r2SCAN run on V12Cr [R-3m, no. 166] (remark: metallic, and in good metals electrons carry most of the heat) finished: Pugh's ductility index (B/G) = 2.94, longitudinal sound velocity = 6.09 km s⁻¹, shear-wave speed cs = 2.94 km s⁻¹, mean sound speed = 3.31 km s⁻¹, T_Debye = 412 K, minimum lattice thermal conductivity = 1.2 W/m·K
r2SCAN+rVV10 run on Ba2MnInS5 [Cmc21, no. 36] finished: shear modulus = 15.5 GPa, Young's modulus E = 41.7 GPa, ν = 0.35, calculated density = 4.46 g/cm³, bulk modulus = 44.3 GPa, universal anisotropy factor AU = 2.0
r2SCAN run on Ti4Ta2In3C3 [C2/c] finished: ΔEf = -0.71 eV per atom
r2SCAN run on CrNiAl12 [Amm2, no. 38] finished: maximum sphere-projected spin moment = 0.90 μB